Calculated properties

- Ge<sub>2</sub>S<sub>5</sub>SbSc, isolated sheet, in-plane ε<sub>xx</sub> = ε<sub>yy</sub> = +1.5%: DFT (PBE) E<sub>strained</sub> − E<sub>unstrained</sub> 3.258 meV per atom, avg. in-plane σ<sub>2D</sub> (tension > 0) 2.647 N/m
- cubic TeZn, -1.5% (001) biaxial strain, out-of-plane dimension fixed: DFT (PBE) E<sub>strained</sub> − E<sub>unstrained</sub> 5.560 meV per atom, average in-plane stress (tensile positive) -1.526 GPa
- Se (P3<sub>1</sub>21), (0001) in-plane biaxial strain of -1%: DFT-LDA E<sub>strained</sub> − E<sub>unstrained</sub> 0.824 meV per atom, average in-plane stress (tensile positive) -0.487 GPa
- HfK<sub>2</sub>MgO<sub>4</sub> (C2/m), [001] axis strained by +2%, remaining dimensions unchanged: DFT (PBEsol) E<sub>strained</sub> − E<sub>unstrained</sub> 2.589 meV per atom, stress along the uniaxial loading direction (positive for tension) 3.328 GPa
- HfMnO<sub>3</sub> (R3c), (0001) in-plane biaxial strain of -0.75%: SevenNet-l3i5 (machine-learned potential) E<sub>strained</sub> − E<sub>unstrained</sub> 1.215 meV per atom, average in-plane stress (tensile positive) -2.103 GPa
- CNa<sub>4</sub>O<sub>6</sub>Zr (C2), +3% (010) biaxial strain, out-of-plane dimension fixed: DFT (PBE) E<sub>strained</sub> − E<sub>unstrained</sub> 6.279 meV per atom, average in-plane stress (tensile positive) 2.430 GPa
- HfO<sub>8</sub>Si<sub>2</sub>Ti (Pmmm), (010) in-plane biaxial strain of -3%: PET-OMAD-S+D3(BJ) (machine-learned potential) E<sub>strained</sub> − E<sub>unstrained</sub> 39.97 meV per atom, average in-plane stress (tensile positive) -23.57 GPa
- CdHgSe<sub>2</sub> (P-4m2), (001) in-plane biaxial strain of -3%: PET-OMat-S (machine-learned potential) E<sub>strained</sub> − E<sub>unstrained</sub> 6.852 meV per atom, average in-plane stress (tensile positive) -1.245 GPa